Computed values

At the DFT-r2SCAN level, Y3Ru3Ga (Cmcm, orthorhombic) shows a bulk modulus of 105 GPa. According to DFT-r2SCAN, the (113) Nb6IrSi surface (Pmna, orthorhombic) has a surface energy of 2.5 J/m².